Formula; Space group; System; Method; Remark; Surface energy [J/m²]
BN(110) slab; #216; 9.0 Å thick film; PBEsol; doubtful: it includes the strain energy of another functional's geometry; 3.13
wurtzite AlP; P63mc; (10-10) surface, 13.5 Å film; AM05; doubtful: it includes the strain energy of another functional's geometry; 0.79